First-principles data

orthorhombic RbB5O6(OH)4·2H2O (space group Aea2, #41); r2SCAN+rVV10 shifted to the HSE06 gap; energy at which direct absorption first reaches 1 per micrometre: 8.18 eV; theoretical excess of the optical onset over the energy gap: 0.68 eV; energy at which direct absorption first reaches 10 per micrometre: 9.51 eV; linear absorption coefficient (direct transitions, 589 nm): 0.00 per μm; limiting efficiency of a 0.5-micrometre-thick solar cell based on the direct absorption spectrum: 0.0 %
EuSc(BO3)2 (space group R-3); r2SCAN shifted to the HSE06 gap; energy at which direct absorption first reaches 1 per micrometre: 3.03 eV; theoretical excess of the optical onset over the energy gap: 0.07 eV; energy at which direct absorption first reaches 10 per micrometre: 3.09 eV; linear absorption coefficient (direct transitions, 589 nm): 0.00 per μm; limiting efficiency of a 0.5-micrometre-thick solar cell based on the direct absorption spectrum: 4.2 %